DFT results

Calculations on Ni substituting for Fe (site 2 of 2) in Mn3Fe4 (R3) (1 in 20) with HSE yield a density of states within about 0.4 eV of the Fermi level of 0.367 states/eV per atom, a spin polarisation near the Fermi level of -26.02 %, a net spin moment of the cell of 119.3 μB and a largest spin moment on one atom of 4.115 μB. Calculations on a neutral gallium antisite on the yttrium site in YScGa (P4/nmm) (24-atom cell) with GGA-PBEsol yield a density of states within about 0.4 eV of the Fermi level of 1.118 states/eV per atom. With HSE, we obtain for the (010) surface of Ca6Pd5Ag (Cmmm) (7.4 Å film) a computed band gap of 0.00 eV. With LDA, we obtain for a neutral cobalt antisite on the aluminum site (12-fold site) in HfCoAl5 (P4/mmm) (28-atom cell, from the pure elements) a formation energy of -0.64 eV. Calculations on a substitutional silicon impurity at the phosphorus site in Na2ThP2 (P-3m1) (1 in 18) with GGA-PBEsol yield a net spin moment of the cell of 1 μB and a largest spin moment on one atom of 0.319 μB. Calculations on plumbic oxide (Pnma) with TPSS yield a density of states within about 0.4 eV of the Fermi level of 0.526 states/eV per atom. Calculations on a sheet of MnGeCl4 (C2/m) (2 layers) with MS0 yield an electron affinity of 3.49 eV. Calculations on ZrCrAlC (P-6m2) with GGA-PBEsol (remark: without LO-TO splitting) yield a highest zone-center phonon frequency of 620 cm⁻¹. With HSEsol, we obtain for the (010) surface of Sc6GeSe2S3 (C2/m) (16.8 Å film) (remark: doubtful: it includes the strain energy of another functional's geometry) a surface energy of 1.00 J/m². Calculations on the (110) surface of NbW2Mo (Fm-3m) (9.0 Å film) with HSE (remark: doubtful: it includes the strain energy of another functional's geometry) yield a surface energy of 3.33 J/m². Calculations on Ni5Cu (P-6m2) with r²SCAN (remark: doubtful) yield a volume of 10.7 Å³ per atom. Calculations on the (010) surface of ZnSnAsSb (Cc) (12.9 Å film) with r²SCAN yield a surface energy of 0.57 J/m².